First-principles data

DFT-r2SCAN gives CoIn2 [P4/mmm] a formation energy of 0.0 eV per atom.
r2SCAN+U predicts that MnFeTi(PO4)3 [R3c] has a formation energy of -2.5 eV per atom.
DFT-r2SCAN gives Tm5Tl3 [P63/mcm] a formation energy of -0.4 eV per atom.
r2SCAN+rVV10 predicts that C4H6HgN8 [I41/a] has a formation energy of 0.1 eV per atom.
DFT-r2SCAN gives Ba3In2Si4 [C2/m] a formation energy of -0.4 eV per atom.
DFT-r2SCAN predicts that SrCo4Al8 [I4/mmm] has a formation energy of -0.3 eV per atom.
DFT-r2SCAN predicts that ordered Hf0.25Zr0.75Si [Pm] has a formation energy of -0.9 eV per atom.
DFT-r2SCAN predicts that MgNiN [P4/mmm] has a formation energy of -0.4 eV per atom.